First-principles data

Crystal  Space group  Functional  Result
tetragonal Zr2Ge  I4/mcm  DFT-PBEsol  volume 19.4 Å³/atom
NaCoGeO4  P21/m  hybrid DFT (HSE06)  calculated least direct gap 4.49 eV
tetragonal Cs5Ga2  P4/mmm  DFT (r2SCAN)  volume 76.8 Å³/atom
Sc5As4Te  Immm  DFT (r2SCAN)  shear modulus 59 GPa; Young's modulus 143 GPa